Relaxed structures from a DFT study of a free-standing (001) film of 6 cation layers cut from polar orthorhombic (Pca21) Hf0.5Zr0.5O2; polar axis c, Hf and Zr in alternate planes, with 1 × (O added as a peroxide) on each face per 26 Å² cell, faces named by its polarization as cut

They can include metastable forms, forms that only their symmetry keeps from distorting, and reference structures, such as a clean host or a free molecule. Many lattices were held, and may come from another functional. Learned potentials proposed many of the starting structures, and made any amorphous part.

A film (6 Hf, 26 O and 6 Zr atoms), relaxed in r2SCAN+rVV10:
38
Lattice="5.0381 0 0 -0.0016 5.2489 0 0 0 29.3" pbc="T T F"
O 2.047 0.451 7.013
O 0.99 1.512 6.995
O 4.263 3.63 7.458
Zr 2.795 2.313 7.953
Hf 0.431 5.02 8.288
O 3.994 1.033 8.834
O 1.975 3.801 9.183
O 1.594 1.236 9.619
O 4.716 4.228 10.15
Hf 3.064 0.134 10.58
Zr 0.849 2.751 10.914
O 4.27 1.559 11.361
O 2.405 3.865 11.893
O 1.944 1.15 12.226
O 0.094 3.471 12.816
Zr 3.479 2.29 13.201
Hf 1.278 4.92 13.588
O 4.672 0.833 13.97
O 2.811 3.814 14.557
O 2.343 1.228 14.86
O 0.478 4.198 15.445
Hf 3.874 0.115 15.83
Zr 1.675 2.752 16.218
O 0.039 1.545 16.618
O 3.207 3.884 17.186
O 2.756 1.168 17.524
O 0.869 3.5 18.051
Zr 4.313 2.276 18.501
Hf 2.089 4.909 18.849
O 0.487 0.869 19.339
O 3.562 3.777 19.78
O 3.157 1.186 20.222
O 1.151 4.011 20.595
Hf 4.696 0.011 21.163
Zr 2.346 2.709 21.445
O 0.241 1.911 22.065
O 1.3 0.881 22.292
O 3.52 4.044 22.305

A film (6 Hf, 26 O and 6 Zr atoms), relaxed in r2SCAN+rVV10:
38
Lattice="5.0381 0 0 -0.0016 5.2489 0 0 0 29.3" pbc="T T F"
O 4.719 0.287 7.032
O 0.757 4.494 7.019
O 2.688 2.198 7.374
Zr 3.967 3.656 7.924
Hf 1.409 0.905 8.281
O 0.162 2.419 8.825
O 2.609 4.571 9.182
O 0.066 4.922 9.654
O 2.303 1.713 10.041
Zr 1.101 3.354 10.561
Hf 3.621 0.438 10.918
O 4.835 2.045 11.406
O 2.56 4.107 11.881
O 0.049 4.489 12.251
O 2.777 1.277 12.694
Zr 4.022 2.884 13.187
Hf 1.509 5.217 13.585
O 0.277 1.572 14.049
O 2.571 3.645 14.536
O 0.043 4.028 14.887
O 2.36 0.825 15.334
Zr 1.103 2.417 15.832
Hf 3.613 4.751 16.221
O 4.875 1.09 16.728
O 2.539 3.205 17.155
O 0.023 3.557 17.553
O 2.744 0.39 17.948
Zr 4.025 1.931 18.51
Hf 1.49 4.322 18.839
O 0.231 0.617 19.459
O 2.581 2.814 19.733
O 0.065 3.105 20.249
O 2.47 0.062 20.51
Zr 1.247 1.555 21.205
Hf 3.711 4.078 21.395
O 4.44 0.848 22.197
O 2.468 2.812 22.269
O 0.434 5.022 22.281

A film (6 Hf, 26 O and 6 Zr atoms), relaxed in r2SCAN+rVV10:
38
Lattice="5.0381 0 0 -0.0016 5.2489 0 0 0 29.3" pbc="T T F"
O 4.618 0.13 6.997
O 0.656 4.336 6.98
O 2.587 2.043 7.329
Zr 3.868 3.497 7.886
Hf 1.311 0.749 8.239
O 0.061 2.258 8.791
O 2.512 4.418 9.139
O 5.01 4.762 9.618
O 2.213 1.564 9.991
Zr 1.004 3.194 10.524
Hf 3.524 0.286 10.873
O 4.749 1.88 11.38
O 2.461 3.96 11.836
O 4.984 4.328 12.219
O 2.66 1.14 12.632
Zr 3.922 2.725 13.155
Hf 1.414 5.068 13.536
O 0.157 1.404 14.04
O 2.482 3.513 14.488
O 4.997 3.873 14.86
O 2.295 0.706 15.25
Zr 1.003 2.252 15.812
Hf 3.54 4.639 16.162
O 4.801 0.935 16.746
O 2.436 3.125 17.107
O 4.962 3.392 17.515
O 2.56 0.409 17.808
Zr 3.839 1.808 18.556
Hf 1.372 4.284 18.672
O 0.045 0.406 19.379
O 2.869 3.336 19.687
O 0.369 3.215 20.267
O 2.78 0.815 20.367
Hf 4.122 4.685 21.087
Zr 1.678 2.121 21.39
O 0.341 0.73 22.009
O 3.481 2.964 22.32
O 2.413 4.016 22.287
